First-principles data

tetragonal La4Sb2O (I4/mmm, no. 139), (0 0 1)-oriented surface | r²SCAN+rVV10 | work function: 2.11 eV
orthorhombic Sc3Sb2Se (Immm, no. 71), (0 1 0)-oriented surface | RPBE (remark: on (010), next to Sc) | energy of H2's fragments side by side in RPBE: 1.25 eV
monoclinic W7Zr24CrN48 (Cm, no. 8) | HSE06 | computed band gap: 2.50 eV
tetragonal CaRbAs (P4/nmm, no. 129) | r2SCAN | bulk modulus: 23 GPa